According to r²SCAN, Cu2UP2 (#164) has an electric field gradient Vzz at Cu of 0.76 ×10²¹ V/m², an EFG asymmetry parameter η at the Cu site of 0.00, a Cu quadrupolar coupling constant CQ (absolute value) of 4.06 MHz, a highest-frequency Cu NQR line of 2.03 MHz, an electric field gradient Vzz at P of -0.19 ×10²¹ V/m² and an EFG asymmetry parameter η at the P site of 0.00.